First-principles data

formula & symmetry & functional & average volume per atom [Å^3/atom] \\
\hline
LaPd & Cmcm & SevenNet-0 (machine-learned potential) & 26.0 \\